formula	symmetry	system	functional	calculated minimum direct energy gap [eV]
Al2SbBi(110)	I-42d, No. 122	thickness t = 17.7 Å	hybrid DFT (HSE06)	1.490
BaSbO2Cl	Cmcm	(100) surface, 5.8 Å film	r2SCAN+D3(BJ)	2.884